First-principles data

Compound & Space group & Theory & Remark & Result \\
\hline
GdAgF4 & I41/amd & DFT-r2SCAN & the magnetic order is undecided & net magnetic moment μ 1.17 Bohr magnetons per atom \\
MoO3 & P21/c & r²SCAN+rVV10 & - & shear modulus G 43 GPa; modulus of elasticity 99 GPa \\
NaCl-type ZrS & - & DFT-PBE & - & shear modulus G 50 GPa; modulus of elasticity 133 GPa \\
PtAg3 & R-3m & DFT-r2SCAN & - & formation energy -0.04 eV atom⁻¹ \\